DFT results

Crystal	Space group	System	Theory	Remark	Result
Sc5Co	C2/m	(100) surface, 5.1 Å film	HSE06	-	density of states within about 0.2 eV of the Fermi level 0.920 states/eV per atom
GaBNP	P3m1	neutral antisite boron on the gallium sublattice (B_Ga), 36-atom simulation cell, with respect to the elemental phases	HSE06	doubtful: it includes the strain energy of another functional's geometry	formation energy 1.12 eV
Bi2OS2	Cmc21	neutral missing sulfur atom (v_S) (9-fold site), supercell of 30 atoms	r2SCAN	-	mean outward shift of the defect site's first shell of neighbours -0.026 Å; largest shift of a host atom 0.442 Å
K3RbAuBr2Cl	Pm	-	r2SCAN	-	mean electron effective mass 0.69 m_e
Ag5Al3	Cm	neutral hydrogen interstitial (H_i), 32-site supercell, μ_Ag at the Ag-rich limit	SG4	doubtful: it includes the strain energy of another functional's geometry	formation energy 0.73 eV
EuZnIn	Imm2	-	PBEsol	-	density of states within about 0.4 eV of the Fermi level 2.440 states/eV per atom; spin polarisation near the Fermi level 80.24 %; largest spin moment on one atom 6.812 μB; energy of mixing from EuIn2 and EuZn2 in the Imma structure -16.52 meV/atom
Ba4PBiO	I4mm	-	LDA	doubtful: it includes the strain energy of another functional's geometry	formation energy -1.67 eV/atom
Y6ZnTe2	P-62m	-	r2SCAN	-	lattice constant a 8.398 Å; lattice constant c 4.080 Å
Y4Zn3Sn	R-3m	-	PET-OMAD-S (machine-learned potential)	-	formation energy -0.48 eV/atom
ZrW2O8	P-3m1	-	r²SCAN+D3(BJ)	-	lowest optical phonon at the zone centre (negative if imaginary) 27.80 cm⁻¹
Ca2MgZn4Ge3	P-4m2	-	HSE06	-	density of states within about 0.4 eV of the Fermi level 0.170 states/eV per atom
HfAuAg	-	(110) thin film, ≈8 Å thick, Ag → Cu substitution at the outermost Ag sites	r2SCAN	-	density of states within about 0.2 eV of the Fermi level 0.505 states/eV per atom
TaWMoSe6	Cm	freestanding sheet, number of layers: 2	optB88-vdW	-	work function 5.71 eV
BaPt3Cu2	P6/mmm	rubidium dopant on a barium site (Rb_Ba), 1 in every 6 substituted	PET-OMAD-S (machine-learned potential)	-	substitution energy 2.38 eV
Cd2Hg2SSe3	P3m1	Cl substituting for S, 1 in 4	r2SCAN	-	lattice constant a 4.356 Å; lattice constant c 14.08 Å; mean distance from the doped site to its 4 nearest neighbours 2.892 Å; change in volume per atom 2.101 %
SrCa2V2O8	C2/m	-	r2SCAN	doubtful	mean electron effective mass 2.22 m_e